First-principles data

TiMoNb3Ru5 [Pm], uniaxial strain ε = +2% along [100] | MACE-MPA-0 (machine-learned potential) | elastic strain energy: 2.957 meV/atom | uniaxial normal stress (compression negative): 2.836 GPa
NbCoCu [Imma], +0.8% biaxial strain in the (001) plane | PBEsol | D(E) averaged from about 0.2 eV below to about 0.2 eV above E_F: 1.282 states/eV per atom | electron spin polarization in an energy window around E_F: 6.01 % | maximum atom-resolved spin moment: 0.254 Bohr magnetons | elastic strain energy: 1.511 meV/atom | average in-plane stress (tensile positive): 2.398 GPa
GaAlN2 [Pmn2_1], +0.8% (001) biaxial strain | PBE | hole eff. mass (directional harmonic avg.): 0.565 m0 | elastic strain energy: 1.796 meV/atom | average in-plane stress (tensile positive): 3.300 GPa
InGaSe2 [R3m], +1% (0001) biaxial strain | PBE+D3(BJ) | lowest ω_opt(Γ) (< 0 if imaginary): 46.30 cm^-1